At the r2SCAN+rVV10 with HSE06 band edges level, As on Se's site in CuP2Se (space group Pbca) (in the growth that favours it most) shows a defect formation energy of the +1 charge state for E$_F$ at the valence band edge of 1.66 eV, a defect formation energy of the 0 charge state for E$_F$ at the valence band edge of 1.06 eV and a defect formation energy of the -1 charge state for E$_F$ at the valence band edge of 1.77 eV.
At the r2SCAN+rVV10 with HSE06 band edges level, Se-site F (F$_{\mathrm{Se}}$) in Cs$_2$CdSn$_3$Se$_8$ (space group P2$_1$2$_1$2$_1$) (4a site (0.24, 0.63, 0.16), most favorable growth conditions for the defect) (remark: further charges may be stable) shows a defect formation energy of the +1 charge state for E$_F$ at the valence band edge of -0.14 eV and a defect formation energy of the -1 charge state for E$_F$ at the valence band edge of 2.88 eV.
At the r2SCAN with HSE06 band edges level, Sb-site Si (Si$_{\mathrm{Sb}}$) in double perovskite Sr$_2$YSbO$_6$ (defect formation energy minimized over growth conditions) (remark: further charges may be stable) shows a defect formation energy of the 0 charge state for E$_F$ at the valence band edge of 3.16 eV and a defect formation energy of the -1 charge state for E$_F$ at the valence band edge of 4.81 eV.
At the r2SCAN+rVV10 with HSE06 band edges level, a Cu vacancy (V$_{\mathrm{Cu}}$) in SrCuSb (space group P6$_3$/mmc) (defect formation energy minimized over growth conditions) (remark: Its formation energy is below zero at every Fermi level, so either the crystal takes up this defect in bulk, or a competing phase that would limit it isn't listed) shows a defect formation energy of the 0 charge state for E$_F$ at the valence band edge of -0.11 eV and a defect formation energy of the -1 charge state for E$_F$ at the valence band edge of -0.10 eV.
At the r2SCAN with HSE06 band edges level, O-site N (N$_{\mathrm{O}}$) in Ag$_2$InAlO$_4$ (space group P-3m1) (site 2d, (x, y, z) = (1/3, 2/3, 0.09), μ$_i$ set by the compound's decomposition phases) (remark: further charges may be stable) shows a defect formation energy of the 0 charge state for E$_F$ at the valence band edge of 5.24 eV and a defect formation energy of the -1 charge state for E$_F$ at the valence band edge of 6.04 eV.
At the r2SCAN with HSE06 band edges level, O-site F (F$_{\mathrm{O}}$) in IrV$_3$O$_9$ (space group C2/c) (8f position, fractional coordinates 0.1, 0.39, 0.91, synthesis conditions most favouring the defect) (remark: further charges may be stable) shows a defect formation energy of the +1 charge state for E$_F$ at the valence band edge of 0.26 eV and a defect formation energy of the 0 charge state for E$_F$ at the valence band edge of 1.00 eV.
At the r2SCAN+rVV10 with HSE06 band edges level, a Se vacancy (V$_{\mathrm{Se}}$) in bismuth oxyselenide (Bi$_2$O$_2$Se) (space group C2/c) (defect formation energy minimized over growth conditions) (remark: further charges may be stable; From another starting structure this defect rearranged the whole cell, so a lower form exists, its energies are upper limits, and its levels may be wrong) shows a defect formation energy of the +2 charge state for E$_F$ at the valence band edge of -1.74 eV, a defect formation energy of the +1 charge state for E$_F$ at the valence band edge of -0.14 eV and a defect formation energy of the 0 charge state for E$_F$ at the valence band edge of 1.47 eV.
According to r2SCAN with HSE06 band edges, Mg-site Fe (Fe$_{\mathrm{Mg}}$) in MgCdO$_2$ (space group Cm) (2a site (0.26, 0, 0.76), most favorable growth conditions for the defect) (remark: further charges may be stable; Its formation energy is below zero at every Fermi level, so either the crystal takes up this defect in bulk, or a competing phase that would limit it isn't listed) has a defect formation energy of the +2 charge state for E$_F$ at the valence band edge of -2.60 eV and a defect formation energy of the +1 charge state for E$_F$ at the valence band edge of -2.56 eV.
At the r2SCAN with HSE06 band edges level, Zn-site Li (Li$_{\mathrm{Zn}}$) in zinc pyroarsenate (Zn$_2$As$_2$O$_7$) (space group C2/c) (8f position, fractional coordinates 0.18, 0.31, 0.71, synthesis conditions most favouring the defect) (remark: further charges may be stable) shows a defect formation energy of the +1 charge state for E$_F$ at the valence band edge of 2.20 eV, a defect formation energy of the 0 charge state for E$_F$ at the valence band edge of 1.91 eV and a defect formation energy of the -1 charge state for E$_F$ at the valence band edge of 3.17 eV.
At the r2SCAN+rVV10 with HSE06 band edges level, Se-site F (F$_{\mathrm{Se}}$) in AgMg$_2$AlSe$_4$ (space group I-42m) (defect formation energy minimized over growth conditions) shows a defect formation energy of the +1 charge state for E$_F$ at the valence band edge of 0.51 eV, a defect formation energy of the 0 charge state for E$_F$ at the valence band edge of 2.82 eV and a defect formation energy of the -1 charge state for E$_F$ at the valence band edge of 4.47 eV.
At the r2SCAN with HSE06 band edges level, a Pd vacancy (V$_{\mathrm{Pd}}$) in Li$_2$PdO$_2$ (space group Immm) (defect formation energy minimized over growth conditions) (remark: further charges may be stable) shows a defect formation energy of the +1 charge state for E$_F$ at the valence band edge of 3.10 eV, a defect formation energy of the 0 charge state for E$_F$ at the valence band edge of 2.17 eV, a defect formation energy of the -1 charge state for E$_F$ at the valence band edge of 3.09 eV and a defect formation energy of the -2 charge state for E$_F$ at the valence band edge of 5.01 eV.
At the r2SCAN with HSE06 band edges level, interstitial K (K$_{\mathrm{i}}$) in KTP-type potassium germanyl phosphate (defect formation energy minimized over growth conditions) (remark: further charges may be stable) shows a defect formation energy of the +1 charge state for E$_F$ at the valence band edge of -1.92 eV.